Computed values

When a neutral N monovacancy in orthorhombic Hf2N (Pnnm) (N-rich case, periodic cell with 24 atoms) is calculated with r2SCAN (remark: doubtful), the E_form is 4.01 eV.
We ran HSE06 on a neutral B interstitial in tetragonal Ba2MoO4 (I4/mmm) (35-site supercell, all Δμ = 0 relative to the elemental phases) (remark: doubtful: it includes the strain energy of another functional's geometry) and found that its E_form is 7.29 eV.
We ran BEEF-vdW on a neutral Mg monovacancy (site 3 of 3) in tetragonal Mg5Ag4Zn (P4/mmm) (40-site supercell, all Δμ = 0 relative to the elemental phases) (remark: doubtful: it includes the strain energy of another functional's geometry) and found that its E_form is 0.83 eV.
We ran r2SCAN+rVV10 on a neutral Ge-on-Sc antisite (site 3 of 3) in Sc5GeSe5 (P-1) (33-atom cell, from the pure elements) (remark: doubtful: it includes the strain energy of another functional's geometry) and found that its E_form is 4.02 eV.
When the neutral Ta self-interstitial in tetragonal Ba3TaSn2O9 (P4/mmm) (30-site supercell, all Δμ = 0 relative to the elemental phases) is calculated with mBEEF (remark: doubtful: it includes the strain energy of another functional's geometry), the E_form is 5.24 eV.
When a neutral Hg monovacancy (site 3 of 3) in tetragonal Cd2Hg5Te7 (I-4m2) (28-site supercell, all Δμ = 0 relative to the elemental phases) is calculated with TM (remark: doubtful: it includes the strain energy of another functional's geometry), the E_form is 1.58 eV.
We ran HSE06 on a neutral In vacancy (site 1 of 3) in ScIn6AlN8 (C2/m) (32-atom cell, from the pure elements) (remark: doubtful: it includes the strain energy of another functional's geometry) and found that its E_form is 5.85 eV.
We ran PET-MAD-S 1.6 (machine-learned potential) on a neutral Zn vacancy in SrZn2P2 (P-3m1) (30-atom cell, from the pure elements) and found that its E_form is 2.53 eV.
When a neutral N monovacancy (next to 3 Al, 2 Sc and 1 Y) in monoclinic YSc3Al2N6 (C2/m) (36-site supercell, all Δμ = 0 relative to the elemental phases) is calculated with r2SCAN+SOC (remark: doubtful: it includes the strain energy of another functional's geometry), the E_form is 3.76 eV.
When a neutral In monovacancy (site 5 of 6) in trigonal In6PAs4Sb (P3m1) (36-site supercell, all Δμ = 0 relative to the elemental phases) is calculated with LDA (remark: doubtful: it includes the strain energy of another functional's geometry), the E_form is 2.14 eV.
When a neutral La-on-Hf antisite in NaLaHf2O6 (Imm2) (30-atom cell, from the pure elements) is calculated with PBEsol, the E_form is 4.52 eV.
When a neutral S monovacancy in orthorhombic LuSBr (Pmmn) (24-site supercell, all Δμ = 0 relative to the elemental phases) is calculated with HSE06+D3(BJ) (remark: doubtful: it includes the strain energy of another functional's geometry), the E_form is 5.36 eV.